bare TiN(100), reaction [C8H18O3P]* + Mo(CO)6 → [C8H18O3P]Mo(CO)5* + CO at a full inhibitor layer of octylphosphonic acid (bound by OctPO3H2 → PC8H18O3* + ½ H2; 5.0 per nm²), less one molecule per cell,, 1.78 nm² cell, gas at 10 Pa; transition-state theory on rev-vdW-DF2//r2SCAN+rVV10 (remark: not checked against measurements; from a constrained structure, not a true saddle; with estimated vibrations); Arrhenius activation energy of the reaction from the adsorbed state (250 °C): 3.75 eV; log10 of the rate constant of the reaction from the adsorbed state in s⁻¹ (250 °C): -25.5; log10 of the reaction probability per collision (250 °C): -38.8
pristine Cu(111), reaction Rh(acac)3 → C15H20O6Rh* + H* (by C-H scission; Rh(acac)3 = tris(acetylacetonato)rhodium), in-plane cell area 1.48 nm², pressure of the gas 10 Pa; transition-state theory on optB88-vdW//r2SCAN+rVV10 (remark: r2SCAN+rVV10 missed its lab check on sticking probabilities; a lower, reacted state exists); Arrhenius activation energy of the reaction from the adsorbed state (250 °C): 0.86 eV; log10 of the rate constant of the reaction from the adsorbed state in s⁻¹ (250 °C): 4.0; log10 of the reverse rate constant in s⁻¹ (250 °C): 6.4; log10 of the reaction probability per collision (250 °C): -8.0
hydroxylated m-HfO2(-111) (2.3 terminal OH/nm², 2.3 bridging OH/nm²), reaction MoO2Cl2 → MoO2Cl* + Cl* at a full inhibitor layer of (dimethylamino)trimethylsilane (bound by SiMe3(NMe2) + H* → SiC3H9* + C2H7N; 3.1 per nm²), in-plane cell area 1.31 nm², pressure of the gas 10 Pa; transition-state theory on optB88-vdW//r2SCAN+rVV10 (remark: not checked against measurements; from a constrained structure, not a true saddle; the top may be a constrained point on the way into the layer; the top of the way in, as none of the reaction's own was located; with estimated vibrations); Arrhenius activation energy of the reaction from the adsorbed state (400 °C): 0.84 eV; log10 of the rate constant of the reaction from the adsorbed state in s⁻¹ (400 °C): 4.8; log10 of the forward rate per site in s⁻¹, ignoring the reverse reaction (400 °C): -5.1
hydroxylated w-ZnO(0001) with 5.6 bridging OH nm⁻², reaction O-[C3H9Si]* + MoCl5 → O-MoCl4* + [C3H9Si]Cl at a full inhibitor layer of (dimethylamino)trimethylsilane (bound by SiMe3(NMe2) + H* → SiC3H9* + C2H7N; 2.8 per nm²), in-plane cell area 1.44 nm², pressure of the gas 10 Pa; transition-state theory on rev-vdW-DF2//r2SCAN+rVV10 (remark: not checked against measurements; a surface atom is drawn up, over an unknown barrier; from a constrained structure, not a true saddle; may be too low, as electrons probably enter the slab's coarsely sampled conduction band; other bonds change too; the polar slab has an unscreened field; the top may be a constrained point on the way into the layer; with estimated vibrations); Arrhenius activation energy of the reaction from the adsorbed state (400 °C): 1.73 eV; log10 of the rate constant of the reaction from the adsorbed state in s⁻¹ (400 °C): -1.6; log10 of the reverse rate constant in s⁻¹ (400 °C): -11.0; log10 of the reaction probability per collision (400 °C): -15.9
methylated a-SiO2 (SiOCH model) with 2.8 Si-CH3 and 1.4 OH per nm², reaction O-H* + Si(NCO)4 → O-Si(NCO)3* + HNCO, in-plane cell area 1.45 nm², pressure of the gas 10 Pa; transition-state theory on rev-vdW-DF2//r2SCAN+rVV10 (remark: this method missed its lab check on sticking probabilities; one patch of a glass that a learned potential made; the slab may have a lower form); Arrhenius activation energy of the reaction from the adsorbed state (250 °C): 1.20 eV; log10 of the rate constant of the reaction from the adsorbed state in s⁻¹ (250 °C): 1.2; log10 of the reverse rate constant in s⁻¹ (250 °C): -4.0; log10 of the reaction probability per collision (250 °C): -12.6
pristine Ru(0001), reaction Co(CO)3(NO) → Co(CO)2(NO)* + CO*, in-plane cell area 1.01 nm², pressure of the gas 10 Pa; transition-state theory on r2SCAN+rVV10 (remark: this method missed its lab check on sticking probabilities; the saddle may be that of another motion); Arrhenius activation energy of the reaction from the adsorbed state (250 °C): 0.29 eV; log10 of the prefactor of the reaction from the adsorbed state in s⁻¹ (250 °C): 13.5; log10 of the rate constant of the reaction from the adsorbed state in s⁻¹ (250 °C): 10.7; log10 of the reverse rate constant in s⁻¹ (250 °C): 9.1; log10 of the forward rate per site in s⁻¹, ignoring the reverse reaction (250 °C): 4.2
product state of O-H* + Ru(EtCp)(dmpd) → O-Ru(EtCp)* + Hdmpd on a-Ta2O5 at 4.7 OH nm⁻², reaction Ru(EtCp)* + H2 → RuH(EtCp)* + H* (with that H on an atom that held the fragment), in-plane cell area 1.27 nm², pressure of the gas 10 Pa; transition-state theory on ωB97M-V//r2SCAN+rVV10 (remark: not checked against measurements; a bond of the adsorbed molecule is much longer than in the gas; one patch of a glass that a learned potential made; the precursor's own reaction is doubtful; the slab has a lower form); Arrhenius activation energy of the reaction from the adsorbed state (250 °C): 1.28 eV; log10 of the rate constant of the reaction from the adsorbed state in s⁻¹ (250 °C): 0.6; log10 of the forward rate per site in s⁻¹, ignoring the reverse reaction (250 °C): -5.1
(110)-oriented silicon terminated with one hydrogen per topmost surface atom, reaction Si-H* + Si3H8 → Si-SiH3* + SiH3(SiH3), in-plane cell area 1.25 nm², pressure of the gas 10 Pa; transition-state theory on rev-vdW-DF2//r2SCAN+rVV10 (remark: this method missed its lab check on sticking probabilities); Arrhenius activation energy of the reaction from the adsorbed state (250 °C): 2.28 eV; log10 of the rate constant of the reaction from the adsorbed state in s⁻¹ (250 °C): -10.3; log10 of the reverse rate constant in s⁻¹ (250 °C): -10.7; log10 of the reaction probability per collision (250 °C): -24.1
pristine W(110), reaction Si(OH)(OtBu)3 → Si(OtBu)3* + OH* (Si(OH)(OtBu)3 = tris(tert-butoxy)(hydroxy)silane) at a full inhibitor layer of (dimethylamino)trimethylsilane (bound by SiMe3(NMe2) → SiC5H14N* + ½ H2; 2.0 per nm²), in-plane cell area 1.48 nm², pressure of the gas 10 Pa; transition-state theory on r2SCAN+rVV10 (remark: not checked against measurements; an unconfirmed saddle; its electronic state is in doubt; with estimated vibrations); Arrhenius activation energy of the reaction from the adsorbed state (250 °C): 3.18 eV; log10 of the prefactor of the reaction from the adsorbed state in s⁻¹ (250 °C): 11.5; log10 of the rate constant of the reaction from the adsorbed state in s⁻¹ (250 °C): -19.2; log10 of the reaction probability per collision (250 °C): -31.7
amorphous TiO2 with adsorbed O-Mo(PhEt)(PhEt·H)* (OH density 4.1 per nm²) from the addition of bis(ethylbenzene)molybdenum to O-H* with no gas-phase byproduct, reaction Mo(PhEt)(PhEt·H)* + H2 → MoH(PhEt)* + PhEt·H2, in-plane cell area 1.46 nm², pressure of the gas 10 Pa; transition-state theory on r2SCAN+rVV10 (remark: not checked against measurements; a lower path may exist; one patch of a glass that a learned potential made; other bonds change too; the precursor's own reaction is doubtful); Arrhenius activation energy of the reaction from the adsorbed state (250 °C): 0.75 eV; log10 of the prefactor of the reaction from the adsorbed state in s⁻¹ (250 °C): 10.7; log10 of the rate constant of the reaction from the adsorbed state in s⁻¹ (250 °C): 3.5; log10 of the reverse rate constant in s⁻¹ (250 °C): 13.0; log10 of the reaction probability per collision (250 °C): -10.5
amorphous InGaZnO4 with 6.9 OH per nm², reaction O-H* + Hf(MeCp)2Me(OMe) → O-Hf(MeCp)2Me* + MeOH (Hf(MeCp)2Me(OMe) = methoxo(methyl)bis(methylcyclopentadienyl)hafnium), 1.16 nm² cell, gas at 10 Pa; transition-state theory on optB88-vdW//r2SCAN+rVV10 (remark: r2SCAN+rVV10 missed its lab check on sticking probabilities; one patch of a glass that a learned potential made; the slab has a lower form; with estimated vibrations); Arrhenius activation energy of the reaction from the adsorbed state (250 °C): 0.39 eV; log10 of the rate constant of the reaction from the adsorbed state in s⁻¹ (250 °C): 9.9; log10 of the reverse rate constant in s⁻¹ (250 °C): 5.8; log10 of the reaction probability per collision (250 °C): 0.0
(0001)-oriented β-Si3N4 surface exposing 6.0 Si-H sites/nm² and 6.0 NH sites/nm², reaction N-H* + Hf(NMe2)4 → N-Hf(NMe2)3* + HNMe2 (Hf(NMe2)4 = tetrakis(dimethylamido)hafnium), in-plane cell area 1.50 nm², pressure of the gas 10 Pa; transition-state theory on r2SCAN+rVV10 (remark: this method missed its lab check on sticking probabilities); Arrhenius activation energy of the reaction from the adsorbed state (250 °C): 1.06 eV; log10 of the prefactor of the reaction from the adsorbed state in s⁻¹ (250 °C): 10.0; log10 of the rate constant of the reaction from the adsorbed state in s⁻¹ (250 °C): -0.2; log10 of the reverse rate constant in s⁻¹ (250 °C): 12.2; log10 of the reaction probability per collision (250 °C): -14.1
amorphous WO3 with 4.1 OH per nm² (a model of tungsten's native oxide), reaction [C4H9O3P]H* + HfCl4 → [C4H9O3P]HfCl3* + HCl at a full inhibitor layer of butylphosphonic acid (bound by BuPO3H2 + OH* → PC4H10O3* + H2O; 1.4 per nm²), 1.46 nm² cell, gas at 10 Pa; transition-state theory on rev-vdW-DF2//r2SCAN+rVV10 (remark: not checked against measurements; an unconfirmed saddle; one patch of a glass that a learned potential made; with estimated vibrations); Arrhenius activation energy of the reaction from the adsorbed state (250 °C): 0.38 eV; log10 of the rate constant of the reaction from the adsorbed state in s⁻¹ (250 °C): 9.3; log10 of the reaction probability per collision (250 °C): -0.1
bare Rh(111), reaction Ru(EtCp)2 → C14H17Ru* + H* (by C-H scission; Ru(EtCp)2 = bis(ethylcyclopentadienyl)ruthenium) at a full inhibitor layer of aniline (bound by aniline → C6H6N* + ½ H2; 3.0 per nm²), 0.99 nm² cell, gas at 10 Pa; transition-state theory on optB88-vdW//r2SCAN+rVV10 (remark: not checked against measurements; crowded by its periodic images; its electronic state is in doubt; r2SCAN+rVV10's magnetism here may be an artefact; with estimated vibrations); Arrhenius activation energy of the reaction from the adsorbed state (250 °C): 1.70 eV; log10 of the rate constant of the reaction from the adsorbed state in s⁻¹ (250 °C): -3.4